Nb₂C [Pnma, orthorhombic], (100) slab by DFT-r2SCAN → workfunction 3.35 eV
CaNiSn [P2₁/c, monoclinic] by DFT-r2SCAN → bulk elastic modulus 58 GPa
CoSbS [P2₁3, cubic] by PBEsol, with HSE06's band energies → momentum relaxation time τm for holes 77 fs, hole mobility along the highest-mobility axis (full matrix elements) 320 cm² V⁻¹ s⁻¹, absolute value of the Seebeck coefficient S at p = 10¹⁸ cm⁻³ (p-type, same model) 480 uV/K, valence-band DOS mass m*_DOS based on HSE06 band energies 1.55 m_e, weighted electron mobility μ(m*_DOS/me)^(3/2) 240 cm² V⁻¹ s⁻¹, weighted hole mobility μ(m*_DOS/me)^(3/2) 620 cm² V⁻¹ s⁻¹
AuGaSn [P4/nmm] by DFT-r2SCAN → electrical resistivity at 300 K 18.2 uOhm cm
Bi3SbO7 [P-1] by HSE06 with spin-orbit coupling where it matters, over all directions → CBM effective mass 0.99 m_e
YCrB₄ [Pbam, orthorhombic] by DFT-r2SCAN → Λ at κ_cum/κL = 0.5 (r2SCAN phonon BTE, 300 K) 264.8 nm, relative weight of four-phonon processes in the scattering of heat-conducting phonons at 300 K (r2SCAN Boltzmann transport) 1.0 %
InSiTe [R3̄m, rhombohedral] by r2SCAN+rVV10 → calculated band gap 0.61 eV
Zn₂Sn₃O₈ [C2/m, monoclinic] by DFT-r2SCAN → theoretical density 6.36 g/cc, energy relative to competing phases 84 meV per atom, atomization energy per atom 4.44 eV per atom
SrNdCrO₄ [I4mm, tetragonal], (110) slab by DFT-r2SCAN → E_surf 1.38 J/m^2
PbBi2Nb2O9 [Cmc21], gap: HSE06, wavelength: 248, thickness: 500 by r2SCAN with independent particles and HSE06's gap → spread of the absorption onset energy E_onset between polarisations 0.42 eV, linear absorption coefficient at a wavelength of 248 nm 18.98 per μm, photovoltaic efficiency limit for an absorber thickness of 500 nm 0.0 %, electronic contribution to the relative permittivity at the independent-particle level 5.32, Abbe's number 23.4
LaAu₁₁Al [C2/m, monoclinic] by DFT-r2SCAN → theoretical density 15.68 g/cc, energy relative to competing phases 13 meV per atom, atomization energy per atom 3.78 eV per atom, total DOS at the Fermi energy 0.29 per eV per atom
NP-LaPdSn by DFT-PBEsol → heat of formation -0.93 eV per atom
Cd2Sn2SbP3 [C2] by derived from AMSET without the carriers' screening of phonons (r2SCAN's bands fitted to HSE06's, with spin-orbit coupling), and from the phonons' Boltzmann equation (r2SCAN) → p-type zT_max at 600 K with κ_lat extrapolated from 300 K 0.35
Bi₂Sn₃Te₆ [R3̄m, rhombohedral] by r2SCAN+U → heat of formation -0.27 eV per atom
MnIr8 [I4/mmm] by DFT-r2SCAN → ρλ figure of merit 8.2 10⁻¹⁶ Ω m², (ρλ)_min (best transport axis) 7.5 10⁻¹⁶ Ω m², ρλ along the worst axis 8.6 10⁻¹⁶ Ω m², signed spin polarisation of the current (majority +, minority −) -2 %
HfZrIr2 [Amm2] by DFT-r2SCAN → V/N 18.0 A^3/atom
Sc₃InS₆ [R3, rhombohedral] by r2SCAN+rVV10 → max. principal κL (300 K, BTE, r2SCAN) 3.41 W/m-K
MnCo4Ga5 [P4/mmm] by DFT-r2SCAN → theoretical density 8.79 g/cc, energy relative to competing phases 33 meV per atom, atomization energy per atom 3.81 eV per atom, total DOS at the Fermi energy 0.36 per eV per atom
TiV₂C [Cmcm, orthorhombic] by DFT-PBEsol → shear modulus G 122 GPa, E 311 GPa
Sc₂Rh₆B [Fm3̄m, cubic] by DFT-r2SCAN → theoretical density 9.44 g/cc, energy relative to competing phases -76 meV per atom, atomization energy per atom 6.00 eV per atom, total DOS at the Fermi energy 0.59 per eV per atom
V₃MoO₆ [R32, rhombohedral], (101̄4) slab by DFT-r2SCAN → workfunction 3.86 eV
TiNbO₄ [I4₁md, tetragonal] by r2SCAN+U (remark: with a line 99% as strong at 284 cm⁻¹) → strongest IR peak wavenumber 78 1/cm
LaCu2In2 [C2/m], (40-1) surface by DFT-PBEsol → E_surf 0.91 J/m^2
Sc₂TcSi₂ [P4/mbm, tetragonal] by DFT-r2SCAN → V/N 16.6 A^3/atom